Simulation summary

r2SCAN+rVV10 gives the reaction N-H* + PH2(tBu) → N-PH(tBu)* + H2 (PH2(tBu) = (tert-butyl)phosphine) on a-Si<sub>3</sub>N<sub>4</sub> surface bearing 4.3 NH<sub>2</sub> groups and 4.3 NH groups per nm² (lateral cell area: 1.16 nm²) (remark: its edge-sharing tetrahedra may be unusually reactive; one patch of a glass that a learned potential made; the slab has a lower form) a product-state length of the newly formed P–N bond of 1.71 Å.